First-principles data

single Rh atom adsorbed on graphene, not reacted with the substrate by r2SCAN+rVV10 (remark: this method missed its lab check) -> binding energy against the free atom (positive if bound) 1.40 eV
a-InGaZnO (In:Ga:Zn = 2:2:1), O atom (bonded to 2 In, 1 Ga and 1 Zn; to 1 In, 1 Ga and 1 Zn without the defect; 3.71 Å from the defect) at interstitial H (charge +1; as a hydroxyl; nearest metals Ga at 2.2 Å, Ga at 2.5 Å, Ga at 2.7 Å, In at 2.8 Å and Ga at 3.3 Å) by HSE06 on r2SCAN geometries (remark: such values missed their lab check; a learned potential made the glass) -> quadrupole coupling C_Q of ¹⁷O -2.91 MHz
Ge(100)-p(2×2) + 1.6 F/nm², adsorbed on the bare buckled-dimer surface, reaction F(g) → F(surface), 1.28 nm² supercell by rev-vdW-DF2//r2SCAN+rVV10 (remark: r2SCAN+rVV10 missed its lab check on metals) -> mean reaction energy (from zero up to this coverage) -4.72 eV
the reaction MoNCl3* + H* → MoNCl2* + HCl* on Mo/N-terminated β-Mo2N(001) by r2SCAN+rVV10//rev-vdW-DF2 (remark: the same calculation in rev-vdW-DF2 missed its lab check; the program warned about an electronic state; only an estimate, as no saddle converged) -> activation barrier from the separately adsorbed reactants 2.37 eV
LuRhIn [Pnma], r2SCAN structure, axes b < a < c by r2SCAN+SOC + Boltzmann transport with a constant mean free path (remark: the same calculation in r2SCAN missed its lab check; so anisotropic that a polycrystal's value can lie far from the mean) -> ordinary weak-field Hall coefficient at 295 K (negative if electron-like) (field along a) 4.35 ×10⁻¹⁰ m³/C, ordinary weak-field Hall coefficient at 295 K (negative if electron-like) (field along b) 2.71 ×10⁻¹⁰ m³/C, ordinary weak-field Hall coefficient at 295 K (negative if electron-like) (field along c) 2.52 ×10⁻¹⁰ m³/C, ordinary weak-field Hall coefficient at 295 K (negative if electron-like) (averaged over directions) 3.19 ×10⁻¹⁰ m³/C
a-InGaZnO (In:Ga:Zn = 1:4:1), O atom (neighbours Ga at 1.79 Å (which has 4 O), Zn at 2.02 Å (4 O), In at 2.14 Å (5 O); H at 2.22 Å; 2.22 Å from the defect) at interstitial H (charge -1; as H on metal; nearest metals Ga at 1.5 Å, Zn at 1.7 Å, Ga at 2.9 Å, Ga at 3.3 Å and Ga at 3.4 Å) by r²SCAN (remark: not checked against measurements; a learned potential made the glass; usually not the lowest form at this charge; without the cell's charged background, about 0.2 eV higher per unit of positive charge; with the core hole its sign may differ) -> initial-state O 1s binding-energy shift (relative to its element's mean in the defect-free film) -0.69 eV, initial-state O 1s binding-energy shift (relative to the same atom without the defect) -0.38 eV
*CH3CH2CH2CH → *CH3CH2CH2C + *H over Ru(10-11) by RPBE//rev-vdW-DF2 -> activation barrier from the adsorbed reactant 0.36 eV
O interstitial at the asymmetric Σ75 (3 -4 0)/(2 -11 10) grain boundary in fcc Cu (misorientation 52.2°), site no. 1 of 96 in order of increasing energy from a machine-learning potential, 1.04 solutes per nm² by r²SCAN (remark: not checked against measurements; may depend on the cell's size) -> segregation energy from its most stable site in bulk Cu (negative if bound) -1.21 eV